formula & symmetry & system & functional & remark & result \\
\hline
Ge2TeS & P21/m & n-type carriers & r2SCAN with spin–orbit coupling & The undoped crystal's own electrons and holes change the coefficient by 10 μV/K or more up to 10¹⁸ per cm³ at 600 K and up to 10¹⁹ at 900 K, and the second set's often at heavier doping and lower temperature too. Those values, of which some even have their sign reversed, hang on the gap, and on giving electrons and holes the same relaxation time. r2SCAN usually makes a gap too narrow. HSE06 gives these bands a gap of 0.83 eV & Seebeck coefficient α for a doping density of 1e+18/cm³ at 600 K -518 μV K⁻¹; Seebeck coefficient α for a doping density of 1e+19/cm³ at 600 K -370 μV K⁻¹; Seebeck coefficient α for a doping density of 1e+20/cm³ at 600 K -206 μV K⁻¹; Seebeck coefficient α for a doping density of 1e+21/cm³ at 600 K -116 μV K⁻¹ \\
PdNb2S6 & C2/m & n-type carriers & HSE06 with spin–orbit coupling & - & Seebeck coefficient α for a doping density of 1e+18/cm³ at 600 K -4 μV K⁻¹; Seebeck coefficient α for a doping density of 1e+19/cm³ at 600 K -13 μV K⁻¹; Seebeck coefficient α for a doping density of 1e+20/cm³ at 600 K -81 μV K⁻¹; Seebeck coefficient α for a doping density of 1e+21/cm³ at 600 K -60 μV K⁻¹ \\
WO5Te & Cc & n-type carriers & HSE06 with spin–orbit coupling & - & Seebeck coefficient α for a doping density of 1e+18/cm³ at 600 K -774 μV K⁻¹; Seebeck coefficient α for a doping density of 1e+19/cm³ at 600 K -576 μV K⁻¹; Seebeck coefficient α for a doping density of 1e+20/cm³ at 600 K -379 μV K⁻¹; Seebeck coefficient α for a doping density of 1e+21/cm³ at 600 K -185 μV K⁻¹ \\
wurtzite-stannite copper zinc tin sulfide & - & n-type carriers & HSE06 with spin–orbit coupling & - & Seebeck coefficient α for a doping density of 1e+18/cm³ at 600 K -375 μV K⁻¹; Seebeck coefficient α for a doping density of 1e+19/cm³ at 600 K -190 μV K⁻¹; Seebeck coefficient α for a doping density of 1e+20/cm³ at 600 K -66 μV K⁻¹ \\
Na5Y4Si4O16F & I-4 & electrons & HSE06 with spin–orbit coupling & - & Seebeck coefficient α for a doping density of 1e+18/cm³ at 600 K -497 μV K⁻¹; Seebeck coefficient α for a doping density of 1e+19/cm³ at 600 K -302 μV K⁻¹; Seebeck coefficient α for a doping density of 1e+20/cm³ at 600 K -127 μV K⁻¹ \\
Ga2MgTe4 & I-4 & n-type carriers & HSE06 with spin–orbit coupling & - & Seebeck coefficient α for a doping density of 1e+18/cm³ at 600 K -570 μV K⁻¹; Seebeck coefficient α for a doping density of 1e+19/cm³ at 600 K -376 μV K⁻¹; Seebeck coefficient α for a doping density of 1e+20/cm³ at 600 K -206 μV K⁻¹; Seebeck coefficient α for a doping density of 1e+21/cm³ at 600 K -95 μV K⁻¹ \\
rock-salt lead(II) selenide & - & n-type carriers & r2SCAN with spin–orbit coupling & The undoped crystal's own electrons and holes change the coefficient by 10 μV/K or more up to 10¹⁸ per cm³ at 300 K, up to 10¹⁹ at 600 K and up to 10¹⁹ at 900 K, and the second set's often at heavier doping and lower temperature too. Those values hang on the gap, and on giving electrons and holes the same relaxation time. r2SCAN usually makes a gap too narrow. HSE06 gives these bands a gap of 0.14 eV & Seebeck coefficient α for a doping density of 1e+18/cm³ at 600 K -42 μV K⁻¹; Seebeck coefficient α for a doping density of 1e+19/cm³ at 600 K -162 μV K⁻¹; Seebeck coefficient α for a doping density of 1e+20/cm³ at 600 K -102 μV K⁻¹ \\
GeO & Pmn21 & electrons & HSE06 with spin–orbit coupling & - & Seebeck coefficient α for a doping density of 1e+18/cm³ at 600 K -602 μV K⁻¹; Seebeck coefficient α for a doping density of 1e+19/cm³ at 600 K -405 μV K⁻¹; Seebeck coefficient α for a doping density of 1e+20/cm³ at 600 K -214 μV K⁻¹; Seebeck coefficient α for a doping density of 1e+21/cm³ at 600 K -68 μV K⁻¹ \\
CaYCuTe3 & P21/m & electrons & HSE06 with spin–orbit coupling & - & Seebeck coefficient α for a doping density of 1e+18/cm³ at 600 K -516 μV K⁻¹; Seebeck coefficient α for a doping density of 1e+19/cm³ at 600 K -317 μV K⁻¹; Seebeck coefficient α for a doping density of 1e+20/cm³ at 600 K -124 μV K⁻¹ \\
SrBa2F6 & Immm & n-type carriers & r2SCAN with spin–orbit coupling & - & Seebeck coefficient α for a doping density of 1e+18/cm³ at 600 K -499 μV K⁻¹; Seebeck coefficient α for a doping density of 1e+19/cm³ at 600 K -304 μV K⁻¹; Seebeck coefficient α for a doping density of 1e+20/cm³ at 600 K -129 μV K⁻¹; Seebeck coefficient α for a doping density of 1e+21/cm³ at 600 K -60 μV K⁻¹ \\
PtZnF6 & R-3 & p-type transport & r2SCAN with spin–orbit coupling & The holes are so heavy that they may hop rather than move in bands, which the calculation assumes & Seebeck coefficient α for a doping density of 1e+18/cm³ at 600 K 859 μV K⁻¹; Seebeck coefficient α for a doping density of 1e+19/cm³ at 600 K 660 μV K⁻¹; Seebeck coefficient α for a doping density of 1e+20/cm³ at 600 K 462 μV K⁻¹; Seebeck coefficient α for a doping density of 1e+21/cm³ at 600 K 260 μV K⁻¹ \\
As8Te9 & R-3m & p-type transport & HSE06 with spin–orbit coupling & - & Seebeck coefficient α for a doping density of 1e+18/cm³ at 600 K -44 μV K⁻¹; Seebeck coefficient α for a doping density of 1e+19/cm³ at 600 K -31 μV K⁻¹; Seebeck coefficient α for a doping density of 1e+20/cm³ at 600 K 77 μV K⁻¹; Seebeck coefficient α for a doping density of 1e+21/cm³ at 600 K 58 μV K⁻¹ \\
InZnAgTe3 & Cm & n-type carriers & HSE06 with spin–orbit coupling & - & Seebeck coefficient α for a doping density of 1e+18/cm³ at 600 K -294 μV K⁻¹; Seebeck coefficient α for a doping density of 1e+19/cm³ at 600 K -131 μV K⁻¹; Seebeck coefficient α for a doping density of 1e+20/cm³ at 600 K -89 μV K⁻¹ \\
LiTaO3 & P-1 & holes & HSE06 with spin–orbit coupling & - & Seebeck coefficient α for a doping density of 1e+18/cm³ at 600 K 787 μV K⁻¹; Seebeck coefficient α for a doping density of 1e+19/cm³ at 600 K 589 μV K⁻¹; Seebeck coefficient α for a doping density of 1e+20/cm³ at 600 K 391 μV K⁻¹; Seebeck coefficient α for a doping density of 1e+21/cm³ at 600 K 198 μV K⁻¹ \\
LaCsS2 & R-3m & n-type carriers & HSE06 with spin–orbit coupling & - & Seebeck coefficient α for a doping density of 1e+18/cm³ at 600 K -616 μV K⁻¹; Seebeck coefficient α for a doping density of 1e+19/cm³ at 600 K -418 μV K⁻¹; Seebeck coefficient α for a doping density of 1e+20/cm³ at 600 K -226 μV K⁻¹; Seebeck coefficient α for a doping density of 1e+21/cm³ at 600 K -77 μV K⁻¹ \\
Bi2TeS5 & Cmcm & holes & HSE06 with spin–orbit coupling & - & Seebeck coefficient α for a doping density of 1e+18/cm³ at 600 K 322 μV K⁻¹; Seebeck coefficient α for a doping density of 1e+19/cm³ at 600 K 440 μV K⁻¹; Seebeck coefficient α for a doping density of 1e+20/cm³ at 600 K 254 μV K⁻¹; Seebeck coefficient α for a doping density of 1e+21/cm³ at 600 K 97 μV K⁻¹ \\
Y3TaO7 & Cmcm & electrons & HSE06 with spin–orbit coupling & - & Seebeck coefficient α for a doping density of 1e+18/cm³ at 600 K -717 μV K⁻¹; Seebeck coefficient α for a doping density of 1e+19/cm³ at 600 K -519 μV K⁻¹; Seebeck coefficient α for a doping density of 1e+20/cm³ at 600 K -323 μV K⁻¹; Seebeck coefficient α for a doping density of 1e+21/cm³ at 600 K -138 μV K⁻¹ \\
Ti3Bi2La2O12 & Fmm2 & p-type transport & r2SCAN with spin–orbit coupling & - & Seebeck coefficient α for a doping density of 1e+18/cm³ at 600 K 806 μV K⁻¹; Seebeck coefficient α for a doping density of 1e+19/cm³ at 600 K 608 μV K⁻¹; Seebeck coefficient α for a doping density of 1e+20/cm³ at 600 K 410 μV K⁻¹; Seebeck coefficient α for a doping density of 1e+21/cm³ at 600 K 220 μV K⁻¹ \\
PdZrSi & Pnma & p-type transport & HSE06 with spin–orbit coupling & - & Seebeck coefficient α for a doping density of 1e+18/cm³ at 600 K -9 μV K⁻¹; Seebeck coefficient α for a doping density of 1e+19/cm³ at 600 K -7 μV K⁻¹; Seebeck coefficient α for a doping density of 1e+20/cm³ at 600 K 8 μV K⁻¹; Seebeck coefficient α for a doping density of 1e+21/cm³ at 600 K 64 μV K⁻¹ \\
Bi4Sc2Sr3 & C2/m & n-type carriers & r2SCAN with spin–orbit coupling & The undoped crystal's own electrons and holes change the coefficient by 10 μV/K or more up to 10¹⁹ per cm³ at 300 K, up to 10²⁰ at 600 K and up to 10²¹ at 900 K, and the second set's often at heavier doping and lower temperature too. Those values, of which some even have their sign reversed, hang on the gap, and on giving electrons and holes the same relaxation time. r2SCAN usually makes a gap too narrow. HSE06 gives these bands a gap of 0.49 eV & Seebeck coefficient α for a doping density of 1e+18/cm³ at 600 K 142 μV K⁻¹; Seebeck coefficient α for a doping density of 1e+19/cm³ at 600 K 110 μV K⁻¹; Seebeck coefficient α for a doping density of 1e+20/cm³ at 600 K -174 μV K⁻¹; Seebeck coefficient α for a doping density of 1e+21/cm³ at 600 K -145 μV K⁻¹ \\
YAuO3 & Pbcm & electrons & r2SCAN with spin–orbit coupling & - & Seebeck coefficient α for a doping density of 1e+18/cm³ at 600 K -796 μV K⁻¹; Seebeck coefficient α for a doping density of 1e+19/cm³ at 600 K -598 μV K⁻¹; Seebeck coefficient α for a doping density of 1e+20/cm³ at 600 K -400 μV K⁻¹; Seebeck coefficient α for a doping density of 1e+21/cm³ at 600 K -203 μV K⁻¹ \\
VCuRb2S4 & Fddd & p-type transport & r2SCAN with spin–orbit coupling & The undoped crystal's own electrons and holes change the coefficient by 10 μV/K or more up to 10¹⁸ per cm³ at 900 K, and the second set's often at heavier doping and lower temperature too. Those values hang on the gap, and on giving electrons and holes the same relaxation time. r2SCAN usually makes a gap too narrow. HSE06 gives these bands a gap of 2.32 eV & Seebeck coefficient α for a doping density of 1e+18/cm³ at 600 K 769 μV K⁻¹; Seebeck coefficient α for a doping density of 1e+19/cm³ at 600 K 570 μV K⁻¹; Seebeck coefficient α for a doping density of 1e+20/cm³ at 600 K 372 μV K⁻¹; Seebeck coefficient α for a doping density of 1e+21/cm³ at 600 K 177 μV K⁻¹ \\
Ag3(SeO4)F & P-43m & holes & HSE06 with spin–orbit coupling & - & Seebeck coefficient α for a doping density of 1e+18/cm³ at 600 K 773 μV K⁻¹; Seebeck coefficient α for a doping density of 1e+19/cm³ at 600 K 575 μV K⁻¹; Seebeck coefficient α for a doping density of 1e+20/cm³ at 600 K 379 μV K⁻¹; Seebeck coefficient α for a doping density of 1e+21/cm³ at 600 K 200 μV K⁻¹ \\
AgYP2S6 & P-31c & n-type carriers & HSE06 with spin–orbit coupling & - & Seebeck coefficient α for a doping density of 1e+18/cm³ at 600 K -714 μV K⁻¹; Seebeck coefficient α for a doping density of 1e+19/cm³ at 600 K -516 μV K⁻¹; Seebeck coefficient α for a doping density of 1e+20/cm³ at 600 K -317 μV K⁻¹; Seebeck coefficient α for a doping density of 1e+21/cm³ at 600 K -119 μV K⁻¹ \\